Computed values

* cubic Au (Fm3̄m), Na dissolved: DFT (r2SCAN) (remark: this method missed its lab check on differences between solutes) equilibrium activation energy of diffusion by vacancies, from its most stable site 0.88 eV
* interstitial H near the interfaces of ZrO₂ over SiO₂ on Si(001), interface 2, first SiO₂/ZrO₂ contact, site 2.4 Å inside a-ZrO₂, coordinated by 1 O at q = +1, by 2 Zr at q = -1: hybrid DFT (HSE06) (remark: one site in one model; not converged with the cell's size; this method missed its lab check; includes rebonding) mass-weighted displacement ΔQ between the charge states (+1/-1) 17.4 amu^½ Å
* zinc blende ZnS, fluorine substitutional on sulfur (FS): G0W0@r²SCAN + r²SCAN relaxation energies (remark: the host's gap may be too narrow; not converged with the cell's size; not checked against measurements) transition level above valence band (+1/-1) 2.90 eV
* SiH₂Cl adsorbate on CoSi₂(111) (Si termination) precovered with diisopropyl-diazabutadiene at 0.7 nm⁻², 1.49 nm² cell, iPr-dad: 1,4-diisopropyl-1,4-diazabutadiene: r²SCAN+rVV10//rev-vdW-DF2 (remark: the same calculation in rev-vdW-DF2 missed its lab check on clean surfaces; the clean surface's cell may differ in width) change in adsorption energy from the clean surface (positive if weaker) -0.19 eV
* Ge vacancy near the SiO₂/Si₀.₅Ge₀.₅(001) interface (Si₀.₅Ge₀.₅ strained to Si), 6.4 Å into Si₀.₅Ge₀.₅ from interface 1, local environment 2 Ge + 2 Si: hybrid DFT (HSE06) (remark: one site in one model; one charge is only metastable; a nearby site is lower; a lower state of another sort isn't counted; this method missed its lab check) transition level above valence band of amorphous SiO2 (-2/-3) 4.94 eV, transition level below conduction band of amorphous SiO2 (-2/-3) 2.53 eV
* Ge(001) surface with a 2×1 surface unit cell and H termination, reaction GeCl2(g) + H* → GeHCl2* (insertion in a surface bond) at a surface Sn atom next to Ge, 2.56 nm² surface cell: transition-state theory on ωB97M-V//r²SCAN+rVV10 (remark: not checked against measurements) log10 of the rate of crossing the barrier in s⁻¹ (from the gas at 1 Torr, per free site, 300 °C) -3.4, log10 of the rate of crossing the barrier in s⁻¹ (from the gas at 1 Torr, per free site, 400 °C) -2.7, log10 of the rate of crossing the barrier in s⁻¹ (from the gas at 1 Torr, per free site, 500 °C) -2.2, log10 of the rate constant of crossing the barrier in s⁻¹ (from the adsorbed state, 300 °C) 2.4, log10 of the rate constant of crossing the barrier in s⁻¹ (from the adsorbed state, 400 °C) 3.9, log10 of the rate constant of crossing the barrier in s⁻¹ (from the adsorbed state, 500 °C) 5.1
* gas-phase reaction MoO₂(OH)Cl + H₂O → MoO₂(OH)₂ + HCl: PW6B95-D3(BJ)//ωB97X-D3(BJ) (remark: the same calculation in ωB97M-V missed its lab check on activation energies) activation enthalpy at 298 K (from separated reactants, singlet path) 46.1 kJ/mol
* SiH₂Cl₂ adsorbed on Si-terminated Mo₃Si(110) precovered with 7.4 Br per nm², surface cell area 1.35 nm²: rev-vdW-DF2 (remark: this method missed its lab check on clean surfaces) adsorption energy (negative if bound) -0.30 eV